Calculated properties

According to r²SCAN, an O atom (bonded to 2 In, 1 Ga and 1 Zn; 3.61 Å from the defect) at interstitial H (charge -1; as a hydroxyl; nearest metals Ga at 2.4 Å, In at 2.5 Å, Zn at 2.6 Å, In at 2.7 Å and Zn at 2.7 Å) in melt-quenched amorphous InGaZnO4 (quench rate 270 K/ps) (remark: not checked against measurements; a learned potential made the glass; it may ionize in a larger cell; metals trap two of the electrons, and in HSE06 such forms are almost never as stable as charge +1; includes a lasting rearrangement of the glass; without the cell's charged background, about 0.2 eV higher per unit of positive charge; with the core hole its sign may differ) has an O 1s binding energy shift in the initial-state approximation, relative to the O mean in the pristine film of 0.38 eV and an initial-state O 1s core-level binding energy shift relative to the same atom in the defect-free structure of -0.06 eV.